Calculated properties

Task: estimate the DFT (r2SCAN) result for an O atom (neighbours Ga at 1.84 Å (which has 4 O), Ga at 1.87 Å (3 O), Zn at 1.95 Å (4 O); 2.62 Å from the defect) at an O vacancy holding two H (charge 0; as two H on metals; the missing O was bonded to 2 Ga and 1 Zn; nearest metals Ga at 1.7 Å, Ga at 1.9 Å, Zn at 2.0 Å, Zn at 3.0 Å and Ga at 3.1 Å) in amorphous gallium zinc oxide with an atomic Ga:Zn ratio of 2:1 (remark: not checked against measurements; a learned potential made the glass; with the core hole its sign may differ).
Answer: ΔEB(O 1s, initial state) with respect to the pristine-film O average -0.03 eV and initial-state chemical shift of the O 1s XPS binding energy from the same atom's defect-free value -0.53 eV

Task: estimate the RPBE//rev-vdW-DF2 result for the bond-breaking step CH3CH2OH* → CH3CH2O* + hydrogen adatom on ruthenium (0001) with a preadsorbed CH2CHCHCH2 density of 2.0 nm⁻² (A = 1.02 nm²) (remark: it binds differently on the clean surface).
Answer: transition-state energy relative to that on the clean surface, both referenced to the gas phase 0.08 eV

Q: What does r2SCAN on r2SCAN+rVV10 geometries give for a surface O atom (bonded to 2 Hf, and to Cl of the adsorbate; level with the adsorbate-free surface's top heavy atom) beside reacted ClF3 (split into ClF2 (on Hf and O) and F (on Hf)) on hydroxylated monoclinic HfO2 (001) facet with 7.6 μ-OH groups per nm² (coverage = 0.95/nm2) (remark: other products may be lower)?
A: The ground-state QTAIM charge of O is -0.89 e.

Q: What does HISS give for an Al vacancy near the interface of pseudomorphic Al0.25Ga0.75N on GaN(0001) (1.0 Å into the Al0.25Ga0.75N from interface 2, the N face, (000-1), of GaN against Al0.25Ga0.75N, at a site bonded to 4 N) (remark: one site in one model; a metastable level in HSE06; a broken-symmetry spin state; the same calculation in HSE06 missed its lab check)?
A: The Et − Ev (+1/0), GaN is 1.42 eV.

Q: What does r2SCAN ΔSCF give for an O atom (neighbours Ga at 1.85 Å (which has 4 O), In at 2.08 Å (4 O), In at 2.16 Å (6 O)) in amorphous indium gallium oxide with an atomic In:Ga ratio of 2:1 (pristine, quenched model 6) (remark: not checked against measurements; a learned potential made the glass)?
A: The O 1s BE shift vs. mean O BE of the defect-free film is 0.21 eV.

Task: estimate the B3LYP-D4/C-PCM result for the second transition state in the aqueous cleavage of the Hf-O bond of Hf(OH)3-OHf(OH)3 (a cluster model of HfO2) by NH2OH (by its O) (3 further explicit waters, etchant at 1 mol/L, a path on which the metal first binds the new group; at this point: Hf-O breaks).
Answer: Hf-O bond distance (bond to the leaving group) 3.356 angstrom and modulus of the imaginary frequency ωi 81 cm⁻¹

Q: What does DD-PBE0 on HSE06 geometries give for an indium vacancy defect complexed with substitutional silicon on the indium site in zincblende indium(III) phosphide (charge -1, spin 1/2, about C1 symmetry, nucleus: Si with 4 P at 2.24 to 2.33 Å, part of the defect, 4.98 Å from the atom with the most spin)?
A: The net spin within the atom's Voronoi cell is 0.000 electrons.

Task: estimate the transition-state theory with Eckart tunneling on PW6B95-D3(BJ)//ωB97X-D3(BJ) result for the gas-phase oxidative-addition pathway from Ru(CH2CHCH2)2 + CH3CH2I to Ru(CH2CHCH2)2(C2H5)I (remark: the same calculation in ωB97M-V missed its lab check on rates; part of the path wasn't followed, so the barrier may be higher; overstated, as the saddle lies below the reactants; may be far slower at low pressure; backside and radical paths weren't searched).
Answer: log10 k_HPL at 100 °C (k in cm³/molecule/s) -10.6, log10 k_HPL at 200 °C (k in cm³/molecule/s) -11.7, log10 k_HPL at 300 °C (k in cm³/molecule/s) -12.4 and log10 k_HPL at 400 °C (k in cm³/molecule/s) -12.9

Task: estimate the DFT (r2SCAN) result for substitutional gold on the gallium site in zincblende gallium(III) phosphide (space group F-43m) (charge -2, atom: Ga with 4 P at 2.31 to 2.38 Å, 3.8 Å from the defect).
Answer: Ga Bader charge q (ground state) 0.79 e and Δq_Bader(Ga) relative to the pristine bulk -0.01 e

Task: estimate the HSE06 ΔSCF result for an Al atom (bonded to 4 O at 1.82 to 2.04 Å and 1 Al at 2.78 Å; 1.6 Å from the defect's centre; 2.5 Å into the amorphous Al2O3 from the interface) at an O vacancy (charge 0; 2.8 Å into the amorphous Al2O3 from the interface) in a stack of Al2O3 on (001)-oriented Si (remark: atoms' shifts narrowly missed their lab check; one small model of the interface; the frozen core made Al's shifts 12% off in test molecules).
Answer: Al 2p XPS peak shift toward higher binding energy from the average position inside the amorphous Al2O3 before the defect is introduced -0.65 eV

Q: What does LAK on r2SCAN geometries give for a Ga atom (bonded to 4 O; 3.49 Å from the defect) at an O vacancy (charge +2; the missing O was bonded to 3 In and 1 Ga; nearest metals In at 2.0 Å, In at 2.1 Å, Ga at 2.3 Å, In at 2.5 Å and Ga at 3.3 Å) in amorphous indium gallium oxide with an atomic In:Ga ratio of 1:1 (remark: such values missed their lab check; a learned potential made the glass)?
A: The nuclear quadrupole coupling constant C_Q of ⁷¹Ga is -17.8 MHz.

Q: What does ωB97M-V//ωB97X-D3(BJ) give for the gas-phase dissociative electron attachment e⁻ + Hf(NHMe)(NMe2)3 → Hf(NHMe)(NMe2)2⁻ + NMe2 (remark: not checked against measurements)?
A: The thermochemical threshold at 0 K is 3.95 eV.

Task: estimate the r2SCAN+rVV10 result for CoCp(CO)2 adsorbed on hydroxylated wurtzite ZnO(10-10), with 3.0 terminal OH, 3.0 bridging OH and 3.0 H2O per nm² (molecularly adsorbed at 0.75 per nm²) (remark: not checked against measurements).
Answer: E_ads (negative for stable adsorption) -0.63 eV

Q: What does r2SCAN ΔSCF on r2SCAN+rVV10 geometries give for a surface F atom (bonded to 2 Al; 0.1 Å above the adsorbate-free surface's top heavy atom) beside reacted CF2 (split into CF (on Al and O) and F (on Al)) on amorphous Al2O3 with 7.2 F per nm² (coverage 0.90 per nm²) (remark: its lab check passed, but had no case like this; one small patch, and a learned potential made the glass; the surface is metastable, as it has a lower form; other products may be lower)?
A: The EB(F 1s) (adsorbate-free surface E_vac = 0, calibrated to one experimental line) is 692.98 eV.

Q: What does one-shot HSE06 on r2SCAN+rVV10 orbitals and geometries give for a free-standing (100) film of 8 cation layers cut from tetragonal (P42/nmc) Hf0.5Zr0.5O2 (indexed on a 3.6 × 3.6 × 5.2 Å cell, Hf and Zr in alternate planes, with 3 NH3 taken up on each face per 37 Å² cell) (remark: not checked against measurements; some molecules are loosely bound and turn easily; sensitive to the arrangement of H; the k-mesh can miss a band edge)?
A: The electron affinity from the bulk CBM, averaged over both surfaces is 0.20 eV.

Task: estimate the rev-vdW-DF2//r2SCAN+rVV10 result for the reaction In(THF)* + 3 F* → In vacancy + InF3(THF)(g) at a top In atom (originally bonded to 6 F) on InF3 (01-12) (cell area 1.17 nm²) (remark: not checked against measurements).
Answer: etch product desorption energy 4.03 eV

Task: estimate the r2SCAN with semicore states result for an In atom (bonded to 6 O at 2.12 to 2.23 Å) in amorphous In-Zn oxide (In:Zn = 2:1) (defect-free, quenched sample 6) (remark: such values missed their lab check, which had only other elements; a learned potential made the glass).
Answer: ¹¹⁵In quadrupolar coupling constant C_Q -110 MHz

Task: estimate the HSE06 ΔSCF result for a Si atom (bonded to 3 O at 1.54 to 1.55 Å; 2.6 Å from the defect's centre; 3.4 Å into the amorphous SiO2 from the interface) at an O vacancy (charge +2; 3.4 Å into the amorphous SiO2 from the interface) in a stack of monoclinic HfO2(001) on amorphous SiO2 (remark: atoms' shifts narrowly missed their lab check; one small model of the interface; atoms move off their sites; the frozen core made Si's shifts 12% too large in test molecules).
Answer: Si 2p XPS peak shift toward higher binding energy from the average position inside the amorphous SiO2 before the defect is introduced 2.71 eV

Q: What does ωB97M-V//ωB97X-D3(BJ) give for the gas-phase dissociative ionization e⁻ + ScCl2(OSiMe3) → ScCl2⁺ + OSiMe3 + 2 e⁻ (remark: not checked against measurements)?
A: The thermochemical threshold at 0 K is 12.92 eV.

Q: What does hybrid DFT (HSE06) give for substitutional silicon on the aluminum site complexed with substitutional germanium on the aluminum site in wurtzite aluminum nitride (space group P63mc) (charge +1, spin 1/2, about Cs symmetry, nucleus: Al with 4 N at 1.88 to 1.90 Å, 3.16 Å from the atom with the most spin, mean of 2 alike) (remark: this charge is never the stable one; the isotropic part lacks core polarization)?
A: The principal ²⁷Al hyperfine coupling of smallest magnitude is 11.5 MHz, the intermediate-magnitude principal value of the ²⁷Al hyperfine tensor is 11.8 MHz and the aluminum-27 A-tensor principal value with the largest magnitude is 13.9 MHz.

Q: What does r2SCAN ΔSCF on HSE06 geometries give for a Si atom (bonded to 3 Si at 2.35 to 2.43 Å; 2.0 Å from the defect's centre; 6.6 Å into the Si0.75Ge0.25 from the interface) at a Ge vacancy (charge -1; spin moment 1 μB; 7.7 Å into the Si0.75Ge0.25 from the interface) in a stack of SiO2 on strained Si0.75Ge0.25(001) lattice-matched in plane to Si (remark: atoms' shifts narrowly missed their lab check; one small model of the interface; the alloy is an ordered stand-in; the mean of any spin-split line; the frozen core made Si's shifts 12% too large in test molecules)?
A: The Si 2p core-level shift (CLS) referenced to the same atom in the defect-free cell is -0.63 eV.

Q: What does HISS give for the hydrogen interstitial in c-boron nitride (net magnetization 0 μB (q = +1), 1 μB (q = 0)) (remark: this method missed its lab check)?
A: The ε(+/0) − Ev is 4.45 eV and the donor ionization energy (+/0) is 2.20 eV.

Q: What does DD-PBE0 on HSE06 geometries give for substitutional fluorine on the carbon site complexed with a carbon-on-silicon antisite defect in 4H-silicon carbide (4H polytype, charge 0, spin 1/2, on the hexagonal site of Si and the quasi-cubic site of C, about Cs symmetry, nucleus: C with 3 C at 1.57 Å, part of the defect and with the most spin)?
A: The A_iso(¹³C) is 94.1 MHz, the ¹³C anisotropic hyperfine parameter b (A∥ = a + 2b) is 61.3 MHz and the net spin within the atom's Voronoi cell is 0.568 electrons.

Q: What does DFT (r2SCAN) give for a Ga atom (bonded to 4 O; 3.45 Å from the defect) at an O vacancy holding one H (charge -1; as H on metal; the missing O was bonded to 2 Ga and 1 Zn; nearest metals Ga at 1.2 Å, Ga at 1.8 Å, Zn at 2.1 Å, Ga at 3.4 Å and Ga at 3.7 Å) in amorphous gallium zinc oxide with an atomic Ga:Zn ratio of 1:1 (remark: not checked against measurements; a learned potential made the glass; metals trap two of the electrons; without the cell's charged background, about 0.2 eV higher per unit of positive charge; with the core hole its sign may differ)?
A: The ΔEB(Ga 1s, initial state) with respect to the pristine-film Ga average is -0.05 eV and the initial-state chemical shift of the Ga 1s XPS binding energy from the same atom's defect-free value is 0.10 eV.

Q: What does DD-PBE0 on HSE06 geometries give for Ge on Si's site next to Se on Si's site in diamond cubic Si (space group Fd-3m) (charge +1, spin 1/2, about C3v symmetry) (remark: probably depends on the cell's size)?
A: The integrated spin density summed over all Ge sites is 0.13 electrons, the integrated spin density summed over all Se sites is 0.03 electrons and the integrated spin density summed over all Si sites is 0.84 electrons.

Q: What does r2SCAN+rVV10//rev-vdW-DF2 give for solid Ti2(C8H14NO2)2(OiPr)6 (C8H14NO2 has SMILES COCCN=C(C)C=C(C)[O-]) (molecular crystal (hypothetical), prototype: Zr analogue, space group: P-1, f.u. per primitive cell: 1) (remark: the same calculation in rev-vdW-DF2 missed its lab check on differences between like compounds; melting and decomposition are ignored; a very soft mode may overstate the entropy and pressure)?
A: The vapour pressure at 0 °C expressed as log₁₀(p/Pa) is -5.3, the vapour pressure at 25 °C expressed as log₁₀(p/Pa) is -3.0, the vapour pressure at 50 °C expressed as log₁₀(p/Pa) is -1.0, the vapour pressure at 100 °C expressed as log₁₀(p/Pa) is 2.2 and the T_sub at a vapor pressure of 1 Torr is 372 K.

Task: estimate the r2SCAN ΔSCF on r2SCAN+rVV10 geometries result for a C atom (in C2H5; bonded to 2 H and C, and to Ga of the surface) of reacted GaEt3 (split into C4H10Ga (on O) and C2H5 (on Ga)) on bare β-Ga2O3(010) (coverage 0.73 per nm²) (remark: not checked against measurements; the surface is metastable, as it has a lower form; other products may be lower).
Answer: C 1s BE shift from C bonded to 2 H, C and Ga in gaseous GaEt3 -0.10 eV, C 1s core-level binding energy shift, initial-state term, relative to C bonded to 2 H, C and Ga in triethylgallium vapor 1.03 eV and final-state (screening) part of the C 1s shift (relative to C bonded to 2 H, C and Ga in gaseous GaEt3) -1.13 eV

Task: estimate the hybrid DFT (HSE06) result for Ti on Y's site in cubic Y2O3 (space group Ia-3) (in its lowest form at each charge) (remark: the supercell may bias an open shell's anisotropy; not checked against measurements).
Answer: slope of the defect formation energy versus biaxial strain in the (001) plane (tensile positive) for charge state 0 100 meV/%, lowest slope of formation energy vs. tensile strain among defect orientations, uniaxial stress along [110], charge 0 35 meV/% and strain sensitivity of the defect formation energy under [110] uniaxial tensile stress, signed maximum over orientations (q = 0) 45 meV/%

Task: estimate the ωB97M-V/SMD//B3LYP-D4 result for the second intermediate in the aqueous cleavage of the Si-Si bond of SiF3-Si(GeH3)3 (a cluster model of SiGe) by water (3 further explicit waters, in pure water, associative path; at this point: with the bond broken and a new group on the center).
Answer: net atomic charge of the silicon centre from intrinsic atomic orbitals 2.13 e, partial charge on the leaving silicon from intrinsic atomic orbital analysis -0.38 e and WBI(Si–O, new bond) 0.83

Q: What does B3LYP-D4/C-PCM give for wet-etch cleavage of the Si-C bond of SiF3-CH2OH by F⁻ in water (cluster stand-in for an as-deposited or plasma-exposed low-k film) (with 3 extra explicit water molecules and 1 M etchant, via an associative route) (remark: this method missed its lab check)?
A: The free energy rise between the two structures that determine the ωB97M-V barrier (25 °C) is 136.7 kJ/mol.

Q: What does r2SCAN-D4/SMD//B3LYP-D4 give for the aqueous cleavage of the Si-O bond of Si(OH)3-OGa(OH)2(H2O) (a cluster model of a silicate of Ga) by HF with H3O⁺ (3 further explicit waters, etchant at 1 mol/L, its parts already together, an alternative to the lowest path found, associative path) (remark: this method missed its lab check; the metal has fewer neighbors than in many solids, so may react far more easily than its film; the metal may hold too few waters; forms with a further bridge, which can be much lower, were left out)?
A: The Gibbs free energy barrier at 25 °C (largest rise from the reactants or any preceding minimum) is 62.9 kJ/mol.

Q: What does RPBE ΔSCF on r2SCAN+rVV10 geometries give for a surface Ti atom (bonded to 5 N, and to Br of the adsorbate; level with the adsorbate-free surface's top heavy atom) beside adsorbed atomic Br on pristine TiN (100) facet (coverage = 0.86/nm2) (remark: its lab check passed, but had no case like this)?
A: The Ti 2p3/2 binding energy shift relative to the substrate peak is 0.36 eV.